Calculated properties

At the PBEsol level, the (110) surface of Ba2Sr8Mg in C2/m (6.1 Å film) shows a surface energy per unit area of 0.45 J/m2. According to PBEsol, the (110) surface of ErCu2In in Fm-3m (4.6 Å film) has a surface energy per unit area of 1.10 J/m2. According to HSE06, the (10-10) surface of Ca3Pd2In3Ge in P-62m (13.1 Å film) (remark: doubtful: it includes the strain energy of another functional's geometry) has a surface energy per unit area of 0.84 J/m2. According to r2SCAN+SOC, a RhSb(001) slab in Pnma (15.8 Å film) (remark: doubtful: it includes the strain energy of another functional's geometry) has a surface energy per unit area of 0.99 J/m2. At the MEAM (force field) level, a Co₆Pd(112̄0) slab in R3̄m (3.8 Å film) shows a surface energy per unit area of 2.13 J/m2. At the LAK level, a KBaSb(110) slab in F4̄3m (11.5 Å film) (remark: doubtful: it includes the strain energy of another functional's geometry) shows a surface energy per unit area of 0.38 J/m2. According to PBEsol, a Mg₃Ru₂PtSn₃(101̄0) slab in P6̄2m (12.9 Å film) has a surface energy per unit area of 1.20 J/m2. According to MACE-MPA-0 (machine-learned potential), a D022 MoNi₃(100) slab in I4/mmm (5.3 Å film) has a surface energy per unit area of 2.51 J/m2. According to WC, a W₃Mo(100) slab in P4/nmm (9.4 Å film) (remark: doubtful: it includes the strain energy of another functional's geometry) has a surface energy per unit area of 4.29 J/m2. At the HSE12s level, the (010) surface of BaSn2Te3 in P-1 (7.0 Å film) (remark: doubtful: it includes the strain energy of another functional's geometry) shows a surface energy per unit area of 0.38 J/m2. At the PBEsol+SOC level, the (001) surface of Ni4Al in Imma (5.9 Å film) (remark: doubtful: it includes the strain energy of another functional's geometry) shows a surface energy per unit area of 2.39 J/m2. At the AM05 level, a MgRuRhSi(110) slab in F4̄3m (10.5 Å film) (remark: doubtful: it includes the strain energy of another functional's geometry) shows a surface energy per unit area of 2.08 J/m2.